Simulation summary

At the DFT-PBEsol level, In2Mg5Sn2 in C2/m, monoclinic shows a bulk modulus B of 44 GPa.

At the BEEF-vdW level, the (001) surface of ScIrGa2 in P21/m (9.6 Å film) shows a work function φ of 3.63 eV.